Simulation summary

- amorphous SiO2 with 2.1 OSiMe3 and 2.1 OH per nm², etch step (*O)3Si(OH) + HF(g) + HF(g) → (*O)2SiF(OH) + *OH + HF(g) (HF breaking the Si-O back bond, with a second HF as the proton's relay), at the Si that starts bonded to O at 1.60, O at 1.61, O at 1.62 and O at 1.65 Å, whose 1.60 Å bond breaks, 1.45 nm² cell: r2SCAN+rVV10 (remark: one patch of a glass that a learned potential made; one site of one small amorphous model) length of the new Si-F bond in the product 1.59 Å, length of the new O-H bond in the product 0.96 Å